Computed values

Calculations on In5MgSc2 in Pbam with DFT (r2SCAN) yield a density of states at the Fermi level of 0.37 per eV per atom. Calculations on AgPdSc2 in P4/mmm with DFT (r2SCAN) yield a density of states at the Fermi level of 0.71 per eV per atom. With DFT (r2SCAN), we obtain for ZnCoCa2C in P4/mmm a density of states at the Fermi level of 0.46 per eV per atom. With DFT (r2SCAN), we obtain for MnFeCoAl in F-43m a density of states at the Fermi level of 0.59 per eV per atom. With DFT (r2SCAN), we obtain for Ga4Au5Ca2 in Fmmm a density of states at the Fermi level of 0.34 per eV per atom. Calculations on Rh3HfB in Pm-3m with DFT (r2SCAN) yield a density of states at the Fermi level of 0.022 per eV per atom. With DFT (r2SCAN), we obtain for V6AuGa in Pm-3 a density of states at the Fermi level of 1.13 per eV per atom. With DFT (r2SCAN), we obtain for Ba2GeSi2 in C2/m a density of states at the Fermi level of 0.39 per eV per atom.